Calculated properties

crystal; space group; functional; cell volume per atom [A^3/atom]
NH4Zr2(PO4)3; No. 161; r²SCAN; 12
AgInCr2O8·2H2O; P-1; r²SCAN; 11
Y2MnFeCl2; P3m1; r²SCAN+rVV10; 22
bismuth zinc palladium oxide Bi2ZnPdO6; No. 146; r²SCAN; 13
sodium thallium indium chloride NaTlIn2Cl4; No. 10; r²SCAN+rVV10; 29
PdAu4Zn3; I4/mmm; r²SCAN; 16
Ti5Ga2Al; I4/mmm; r²SCAN; 16
Sc5Co2AgIn2 intermetallic; No. 127; r²SCAN; 20